Within LDA, CoVSe4 (Cmmm, no. 65) (5 GPa) is found to have a density of states N(E) averaged over approximately EF ± 0.2 eV of 0.729 states/eV per atom.
Within PBEsol+U, Zn2Ga3AlO8 (R-3m, no. 166) is found to have an electron band mass of 0.27 m_e.
Within PBE, NaLaTa2O6 (P4/mmm) (+2% biaxial strain in the (110) plane, other dimensions held) is found to have a calculated bandgap energy of 0.00 eV.
Within r²SCAN, CsCl-type TaMo is found to have a ρ_calc of 13.81 g/cm³, a mean NN distance of 2.786 Å, an a of 3.217 Å and an average distance from the Ta site to its 8 nearest neighbors of 2.786 Å.
Within GFN1-xTB (tight binding), InGaN2 (P3m1) (-1.5% biaxial strain in the (11-20) plane) is found to have a V/N of 14.7 A^3/atom.
Ga4Se3S (P3m1) was studied in PBEsol+D3, where its E_f equals -0.60 eV/atom.
Within PBE, DyIrCo2 (R-3m, no. 166) is found to have a V/N of 15.5 A^3/atom.
BaSrTiZrO6 (F-43m, no. 216) was studied in MACE-MPA-0 (machine-learned potential) (remark: without LO-TO splitting), where its top zone-centre optical mode equals 773 cm⁻¹.
Within PBE, antiperovskite ZnCNi3 (under biaxial strain of +2% in the (001) plane) (remark: doubtful) is found to have a mean in-plane stress σ∥ (positive = tensile) of 6.901 GPa.
Within GFN1-xTB (tight binding), ZrTi2V2N5 (Immm) (+1% biaxial strain in the (001) plane) is found to have an E(ε) − E(0) of 2.812 meV per atom and a mean in-plane stress σ∥ (positive = tensile) of 4.392 GPa.
CsNaCl2 (R-3m) was studied in PBE, where its wavenumber of the lowest-lying optical phonon at the Brillouin zone centre (negative if imaginary) equals 67.84 cm⁻¹ and its ε∞ (isotropic average) equals 2.511.
Within LDA, WSi2 (P6/mmm) is found to have a ρ_calc of 9.835 g/cm³, a mean NN distance of 2.499 Å, an a of 4.276 Å, a cell length c of 2.559 Å and an average distance from the Si site to its 8 nearest neighbors of 2.608 Å. In the lab, WSi2 (I4/mmm) shows a density of 9.9 g/cm³ (300 K).